DFT results

Calculations on rearranged NH2/NH-terminated amorphous Si3N4 after adsorption of 5.2 HF/nm² (A = 1.16 nm² per surface cell) with r²SCAN+rVV10 (remark: a rebuilt layer, which a real surface needn't reach; one patch of a glass that a learned potential made; the starting surface has a lower form) yield a mean Bader charge before the modification, lifted surface N bonded to 1 H of the added atoms of -2.40 e, an average Bader atomic charge after the modification, for lifted surface N bonded to 1 of the added H of -1.62 e, a ⟨d(N–Si)⟩ before modification (unbroken back bonds, lifted surface N bound to 1 added H) of 1.728 Å and an average length of the intact N–Si back bonds after surface modification (lifted surface N bonded to 1 added H) of 1.704 Å.
Calculations on initially clean Cu2O(111) with 0.8 adsorbed HCl molecules per nm² (A = 1.24 nm² per surface cell) with r²SCAN+rVV10 (remark: a rebuilt layer, which a real surface needn't reach; its electronic state is in doubt) yield a mean Bader charge before the modification, lifted surface Cu bonded to 1 Cl of the added atoms of 0.65 e, an average Bader atomic charge after the modification, for lifted surface Cu bonded to 1 of the added Cl of 0.60 e, a mean length of the intact back bonds to Cu, O before the modification (lifted surface Cu bonded to 1 Cl of the added atoms) of 2.088 Å and a mean length of the intact back bonds to Cu, O after the modification (lifted surface Cu bonded to 1 Cl of the added atoms) of 2.134 Å.
Calculations on initially clean Si(100)-p(2×2) with buckled dimers after adsorption of 6.8 I atoms per nm² (A = 1.18 nm² per surface cell) with r²SCAN+rVV10 yield a ⟨q_Bader⟩ before modification, surface Si sites taking up 1 added I of -0.01 e, a q_Si from Bader analysis, averaged over surface Si with 1 bonded added I, after modification of 0.46 e, an average initial length of the Si–Si back bonds left unbroken by the modification, for surface Si atoms that bond to 1 added I of 2.352 Å and a mean Si–Si back-bond length after modification, intact back bonds of surface Si bonded to 1 added I of 2.372 Å.
With r²SCAN+rVV10, we obtain for Br/Mo(100) with 15.2 Br atoms nm⁻² adsorbed on the originally clean surface (A = 0.79 nm² per surface cell) (remark: a rebuilt layer, which a real surface needn't reach; r2SCAN+rVV10's magnetism here may be an artefact) a mean Bader charge before the modification, lifted surface Mo bonded to 4 Br of the added atoms of -0.10 e and an average Bader atomic charge after the modification, for lifted surface Mo bonded to 4 of the added Br of 1.12 e.
Calculations on tetragonal SrTiO3(001) (TiO2 termination), clean at the outset, carrying 5.0 adsorbed HF per nm² (A = 1.21 nm² per surface cell) with r²SCAN+rVV10 (remark: a rebuilt layer, which a real surface needn't reach) yield a ⟨q_Bader⟩ before modification, surface Ti sites taking up 2 added F of 2.29 e, a q_Ti from Bader analysis, averaged over surface Ti with 2 bonded added F, after modification of 2.36 e, a mean d(Ti–O) of intact back bonds, pre-modification, surface Ti receiving 2 added F of 1.926 Å and an average length of the unbroken Ti–O back bonds after surface modification, for surface Ti atoms with 2 added F attached of 1.920 Å.
With r²SCAN+rVV10, we obtain for the (10-10) surface of GaN, capped with one OH per top-layer Ga and one H per top-layer N, after uptake of 6.1 HF per nm² (A = 0.99 nm² per surface cell) (remark: a rebuilt layer, which a real surface needn't reach) a ⟨q_Bader⟩ before modification, surface Ga sites taking up 2 added F of 1.75 e, a q_Ga from Bader analysis, averaged over surface Ga with 2 bonded added F, after modification of 1.86 e, a mean d(Ga–N) of intact back bonds, pre-modification, surface Ga receiving 2 added F of 1.946 Å and an average length of the unbroken Ga–N back bonds after surface modification, for surface Ga atoms with 2 added F attached of 1.982 Å.
Calculations on initially bare GaAs(110), after adsorbing 8.9 HBr per nm² (1.35 nm² cell) with r²SCAN+rVV10 (remark: a rebuilt layer, which a real surface needn't reach) yield a mean Bader charge before the modification, lifted surface Ga bonded to 1 Br of the added atoms of 0.68 e and an average Bader atomic charge after the modification, for lifted surface Ga bonded to 1 of the added Br of 0.98 e.
With r²SCAN+rVV10, we obtain for monolayer-H-terminated 4H-SiC(0001), one H per surface Si atom, after adsorbing 6.1 HF per nm² (A = 0.98 nm² per surface cell) (remark: a rebuilt layer, which a real surface needn't reach; on the hexagonally stacked one of this polytype's two terraces) a mean Bader charge before the modification, lifted surface Si bonded to 2 F of the added atoms of 2.87 e, an average Bader atomic charge after the modification, for lifted surface Si bonded to 2 of the added F of 3.13 e, a ⟨d(Si–C)⟩ before modification (unbroken back bonds, lifted surface Si bound to 2 added F) of 1.879 Å and an average length of the intact Si–C back bonds after surface modification (lifted surface Si bonded to 2 added F) of 1.857 Å.
With r²SCAN+rVV10, we obtain for initially bare hexagonal La2O3(0001), after adsorbing 5.8 HF per nm² (1.20 nm² cell) (remark: a rebuilt layer, which a real surface needn't reach) a mean Bader charge before the modification, lifted surface O bonded to 1 H of the added atoms of -1.43 e, an average Bader atomic charge after the modification, for lifted surface O bonded to 1 of the added H of -1.32 e, a ⟨d(O–La)⟩ before modification (unbroken back bonds, lifted surface O bound to 1 added H) of 2.721 Å and an average length of the intact O–La back bonds after surface modification (lifted surface O bonded to 1 added H) of 2.627 Å.
With r²SCAN+rVV10, we obtain for I/Ir(100) with 6.8 I atoms nm⁻² adsorbed on the originally clean surface (A = 1.18 nm² per surface cell) a ⟨q_Bader⟩ before modification, surface Ir sites taking up 1 added I of -0.06 e, a q_Ir from Bader analysis, averaged over surface Ir with 1 bonded added I, after modification of 0.00 e, an average initial length of the Ir–Ir back bonds left unbroken by the modification, for surface Ir atoms that bond to 1 added I of 2.673 Å and a mean Ir–Ir back-bond length after modification, intact back bonds of surface Ir bonded to 1 added I of 2.684 Å.
With r²SCAN+rVV10, we obtain for fluorinated anatase TiO2(101), with 5.2 terminal F and 5.2 bridging F per nm², after adsorbing 1.7 HF per nm² (1.16 nm² cell) (remark: a rebuilt layer, which a real surface needn't reach) a ⟨q_Bader⟩ before modification, surface Ti sites taking up 1 added F of 2.38 e, a q_Ti from Bader analysis, averaged over surface Ti with 1 bonded added F, after modification of 2.37 e, an average length of intact back bonds to F and O before modification, for surface Ti that bonds to 1 added F of 1.944 Å and an average length of intact back bonds to F and O after modification, for surface Ti bonded to 1 added F of 1.946 Å.
Calculations on initially clean InP(110) with 6.1 adsorbed HCl molecules per nm² (A = 1.47 nm² per surface cell) with r²SCAN+rVV10 (remark: a rebuilt layer, which a real surface needn't reach) yield a mean Bader charge before the modification, lifted surface In bonded to 3 Cl of the added atoms of 0.87 e, an average Bader atomic charge after the modification, for lifted surface In bonded to 3 of the added Cl of 1.53 e, a ⟨d(In–P)⟩ before modification (unbroken back bonds, lifted surface In bound to 3 added Cl) of 2.509 Å and an average length of the intact In–P back bonds after surface modification (lifted surface In bonded to 3 added Cl) of 2.576 Å.
Calculations on I/Ru(10-10) with 2.2 I atoms nm⁻² adsorbed on the originally clean surface (A = 0.92 nm² per surface cell) with r²SCAN+rVV10 (remark: r2SCAN+rVV10's magnetism here may be an artefact) yield a ⟨q_Bader⟩ before modification, surface Ru sites taking up 1 added I of -0.04 e, a q_Ru from Bader analysis, averaged over surface Ru with 1 bonded added I, after modification of 0.01 e, an average initial length of the Ru–Ru back bonds left unbroken by the modification, for surface Ru atoms that bond to 1 added I of 2.627 Å and a mean Ru–Ru back-bond length after modification, intact back bonds of surface Ru bonded to 1 added I of 2.643 Å.
With r²SCAN+rVV10, we obtain for initially bare Ta(110), after adsorbing 4.3 Cl per nm² (0.92 nm² cell) a ⟨q_Bader⟩ before modification, surface Ta sites taking up 1 added Cl of -0.12 e, a q_Ta from Bader analysis, averaged over surface Ta with 1 bonded added Cl, after modification of 0.11 e, an average initial length of the Ta–Ta back bonds left unbroken by the modification, for surface Ta atoms that bond to 1 added Cl of 2.825 Å and a mean Ta–Ta back-bond length after modification, intact back bonds of surface Ta bonded to 1 added Cl of 2.832 Å.
With r²SCAN+rVV10, we obtain for initially clean monoclinic WO3(001) with 5.5 O per nm² each replaced by 2 Br (A = 1.08 nm² per surface cell) (remark: a rebuilt layer, which a real surface needn't reach) a mean Bader charge before the modification, lifted surface W bonded to 2 Br of the added atoms of 3.12 e, an average Bader atomic charge after the modification, for lifted surface W bonded to 2 of the added Br of 2.79 e, a ⟨d(W–O)⟩ before modification (unbroken back bonds, lifted surface W bound to 2 added Br) of 1.932 Å and an average length of the intact W–O back bonds after surface modification (lifted surface W bonded to 2 added Br) of 1.931 Å.
Calculations on initially pristine α-Al2O3(1-102) with HF adsorbed at 1.6 nm⁻² (A = 1.22 nm² per surface cell) with r²SCAN+rVV10 yield a ⟨q_Bader⟩ before modification, surface Al sites taking up 1 added F of 2.58 e, a q_Al from Bader analysis, averaged over surface Al with 1 bonded added F, after modification of 2.61 e, a mean d(Al–O) of intact back bonds, pre-modification, surface Al receiving 1 added F of 1.869 Å and an average length of the unbroken Al–O back bonds after surface modification, for surface Al atoms with 1 added F attached of 1.983 Å.
With r²SCAN+rVV10, we obtain for H/ZrN(100) with 28.6 H atoms nm⁻² adsorbed on the originally clean surface (A = 0.84 nm² per surface cell) (remark: a rebuilt layer, which a real surface needn't reach) a mean Bader charge before the modification, lifted surface N bonded to 2 H of the added atoms of -1.93 e, an average Bader atomic charge after the modification, for lifted surface N bonded to 2 of the added H of -1.32 e, a ⟨d(N–Zr)⟩ before modification (unbroken back bonds, lifted surface N bound to 2 added H) of 2.294 Å and an average length of the intact N–Zr back bonds after surface modification (lifted surface N bonded to 2 added H) of 2.240 Å.
Calculations on Br/W(110) with 4.7 Br atoms nm⁻² adsorbed on the originally clean surface (A = 0.85 nm² per surface cell) with r²SCAN+rVV10 yield a ⟨q_Bader⟩ before modification, surface W sites taking up 1 added Br of -0.07 e, a q_W from Bader analysis, averaged over surface W with 1 bonded added Br, after modification of 0.12 e, an average initial length of the W–W back bonds left unbroken by the modification, for surface W atoms that bond to 1 added Br of 2.717 Å and a mean W–W back-bond length after modification, intact back bonds of surface W bonded to 1 added Br of 2.722 Å.
With r²SCAN+rVV10, we obtain for surface-hydroxylated m-ZrO2(001) having 7.5 bridging hydroxyls (OH) per nm² and then taking up 1.9 HCl/nm² (A = 1.07 nm² per surface cell) a ⟨q_Bader⟩ before modification, surface Zr sites taking up 1 added Cl of 2.65 e, a q_Zr from Bader analysis, averaged over surface Zr with 1 bonded added Cl, after modification of 2.68 e, a mean d(Zr–O) of intact back bonds, pre-modification, surface Zr receiving 1 added Cl of 2.110 Å and an average length of the unbroken Zr–O back bonds after surface modification, for surface Zr atoms with 1 added Cl attached of 2.145 Å.